* Ca4ZnAl (P4/mmm), (110) surface, 5.2 Å film: WC (remark: doubtful: it includes the strain energy of another functional's geometry) surface energy 0.66 J/m2
* C$_3$MoTi$_2$ (Pnma, No. 62): PET-OMat-S (machine-learned potential) (remark: without LO-TO splitting) highest zone-center phonon 664 cm-1
* MgCdHgTe3 (Cm), (010) surface, 4.6 Å film: HSE theoretical band gap 2.72 eV
* SZr (P4/nmm, No. 129), (100)-oriented surface, 5.4 Å film: HSE (remark: doubtful: the cell's symmetry or starting geometry may have kept it from a lower structure) density of states within about 0.2 eV of the Fermi level 0.668 states/eV per atom
* Zr6RhAs2 (P31m), neutral Zr vacancy (14-fold site), 27-atom cell: r2SCAN+D3(BJ) density of states within about 0.4 eV of the Fermi level 0.748 states/eV per atom
* PtNi2Ag3O6 (C2/m), neutral Ag vacancy (site 1 of 2), 36-atom cell: r²SCAN density of states within about 0.4 eV of the Fermi level 0.204 states/eV per atom, spin polarisation near the Fermi level 85.56 %, net spin moment of the cell 8 μB, largest spin moment on one atom 1.593 μB
* Ag$_2$Au$_7$ (P$\bar{3}$1m, No. 162), (0001)-oriented surface, 14.2 Å film: r2SCAN+D4+SOC (remark: doubtful) work function 5.10 eV
* Co$_8$Sc$_4$TiZr$_3$ (Pm$\bar{3}$m, No. 221): GGA-PBEsol shear modulus (Hill average) 63.38 GPa, Young's modulus (Hill average) 166.0 GPa, highest zone-centre vibration of the computed cell 303.3 cm⁻¹, energy of mixing from ScTiCo2 and ScZrCo2 in the Fm-3m structure 6.074 meV/atom, Poisson's ratio (Hill average) 0.310, longitudinal speed of sound in a polycrystal 5.772 km/s
* MnPdNiGa (I-4m2): r2SCAN+SOC density of states within about 0.2 eV of the Fermi level 0.394 states/eV per atom, largest spin moment on one atom 3.881 μB, largest orbital moment on one atom, in size 0.035 μB
* Ca$_2$Cu$_3$O$_6$Sr (C2/m, No. 12): SevenNet-0 (machine-learned potential) bulk modulus 114 GPa
* AgInSnZr (Pmmm, No. 47): HSE theoretical band gap 0.00 eV
* In2Te3 (C2/m), sheet, 1 layer: rVV10 electron affinity 4.43 eV
* Ga$_2$O$_4$V (Imma, No. 74): r²SCAN lattice constant a 5.732 Å, lattice constant b 6.034 Å, lattice constant c 8.427 Å
* CaClCs$_2$I$_3$ (Immm, No. 71): SevenNet-l3i5 (machine-learned potential) (remark: without LO-TO splitting) highest zone-center phonon 230 cm-1
* Al$_2$Cu$_4$TiZn (P4/mmm, No. 123), neutral point defect V$_\text{Al}$ (next to 8 Cu and 4 Ti), 32-atom cell: HSE density of states within about 0.4 eV of the Fermi level 0.368 states/eV per atom
* Al$_2$In$_3$N$_2$P$_3$ (R3m, No. 160), (11$\bar{2}$0)-oriented surface, 7.6 Å film: GGA-PBEsol electron affinity 4.55 eV